Within BLYP+D3, BaInP [P3m1] is found to have a theoretical band gap of 1.00 eV.
Within DD-RSH-CAM, SrCoO6Br [P312, no. 149] (-1% uniaxial strain along [0001]) is found to have a theoretical band gap of 4.70 eV.
Within LDA, BiIn2SbTe6 [Cm] (+2.25% shear strain between [100] and [010]) is found to have a theoretical band gap of 0.00 eV.
Within PBEsol+DMFT, Ag2MnPbTe4 [I-42m] is found to have a theoretical band gap of 0.00 eV.
Within HSE12, RbLiTlSb [R3m] is found to have a theoretical band gap of 0.84 eV.
c-Zr3N4 [I-43d] (-2% biaxial strain in the (001) plane) was studied in HSE06, where its theoretical band gap equals 1.47 eV. When unstrained Zr3N4 (cubic (c-Zr3N4), I-43d) is measured, the band gap is 1.6 eV.
Within HSE12+SOC, Y2NBi [P4/nmm, no. 129] (+2% biaxial strain in the (110) plane) is found to have a theoretical band gap of 0.00 eV.
MgSn4Se5 [R-3m, no. 166] was studied in r²SCAN+SOC, where its theoretical band gap equals 0.00 eV.
Within PBEsol, Li3SbO4 [P-43n] is found to have a theoretical band gap of 2.36 eV.
SiO2 [P21, no. 4] (at 16 GPa) was studied in HISS, where its theoretical band gap equals 9.09 eV. Experiment gives SiO2 (quartz, P3121) at ambient pressure a band gap of 9.0 eV (approximate).
Within r2SCAN, Ag2CdSnSe4 [I-42m] (+4.5% biaxial strain in the (110) plane) is found to have a theoretical band gap of 0.00 eV.
LaCuSe2 [Pmma, no. 51] was studied in PBEsol, where its theoretical band gap equals 0.00 eV.
V2SiSb3 [P-4m2, no. 115] was studied in HSE06, where its theoretical band gap equals 0.00 eV.
Within LDA (VWN), Zr2MoAu [Fm-3m, no. 225] is found to have a theoretical band gap of 0.00 eV.
Within HSE06, BeCu2Br4 [I-42m, no. 121] is found to have a theoretical band gap of 3.54 eV.
Within HSE12s, L12 MnPt3 [Pm-3m, no. 221] is found to have a theoretical band gap of 0.00 eV.
Within HSE06, ScInS2 [R3m, no. 160] (-3.6% biaxial strain in the (0001) plane, other dimensions held) is found to have a theoretical band gap of 0.60 eV.
Within HSE06, Ni2AuSn2 [P3m1, no. 156] (at 3 GPa) is found to have a theoretical band gap of 0.00 eV.
Within HSE06, SrCaN2H [P-1] is found to have a theoretical band gap of 0.00 eV.
BaLaPd2P2 [P-3m1, no. 164] (at 1.5 GPa) was studied in HSEsol+SOC, where its theoretical band gap equals 0.00 eV.
ordered CsLaZn0.5Cd0.5Te3 [Amm2, no. 38] was studied in HSE06, where its theoretical band gap equals 2.42 eV.
CuInW2O8 [C2/c] was studied in DD-RSH-CAM, where its theoretical band gap equals 3.15 eV.
Within PBE0, TlLaTe2 [R3m, no. 160] is found to have a theoretical band gap of 2.15 eV.
YMnFeGe2 [I-4m2] was studied in LAK, where its theoretical band gap equals 0.00 eV.